Simulation summary

| crystal | space group | case | functional | result |
|---|---|---|---|---|
| Co5Ag3 | P3m1 | - | LDA | mean density of states in a window of roughly ±0.4 eV centred on E_F 1.000 states/eV per atom; near-E_F spin polarization -63.40 %; maximum spin magnetic moment on a single atom 1.704 μ_B |
| Pt2CuAl | P4/mmm | - | r2SCAN+D3(BJ)-ATM | mean density of states in a window of roughly ±0.4 eV centred on E_F 0.205 states/eV per atom |
| Cu2CoGeO5 | C2/m | - | GGA-PBEsol | mean density of states in a window of roughly ±0.4 eV centred on E_F 0.579 states/eV per atom; near-E_F spin polarization -35.41 %; maximum spin magnetic moment on a single atom 2.468 μ_B |
| CoAl5 | I4/mcm | neutral missing aluminum atom (v_Al) (9-fold site), cell size N_atoms = 24 | HSE | mean density of states in a window of roughly ±0.4 eV centred on E_F 0.269 states/eV per atom |
| A7 Sb | - | substitutional scandium (Sc_Sb), x_Sc = 3.12% | r2SCAN+SOC | mean density of states in a window of roughly ±0.4 eV centred on E_F 0.193 states/eV per atom |
| Ru2B3 | P6_3/mmc | gallium on the ruthenium site (Ga_Ru), x_Ga = 6.25% | GGA-PBEsol | mean density of states in a window of roughly ±0.4 eV centred on E_F 0.249 states/eV per atom |
| orthorhombic Cu2GeSe3 | - | - | BEEF-vdW | mean density of states in a window of roughly ±0.4 eV centred on E_F 0.193 states/eV per atom |
| ScTaRuIr | F-43m | hafnium on the tantalum site (Hf_Ta), 1/8 substitution | rMS-RPBEl | mean density of states in a window of roughly ±0.4 eV centred on E_F 0.797 states/eV per atom |